First-principles data

Pt2Si (space group No. 139) by r2SCAN meta-GGA (remark: not checked against measurements) -> bulk ballistic conductance per area at 300 K (along [110]) 0.539 ×10¹⁵ S/m²
Cu2Al3 (space group No. 164) by RPBE on rescaled r²SCAN geometries (remark: not checked against measurements) -> bulk ballistic conductance per area at 300 K (along [11-20]) 0.608 ×10¹⁵ S/m²
Ta2Si (space group No. 140) by PBEsol + non-self-consistent spin-orbit coupling on rescaled r²SCAN geometries (remark: not checked against measurements) -> bulk ballistic conductance per area at 300 K (along [001]) 0.324 ×10¹⁵ S/m²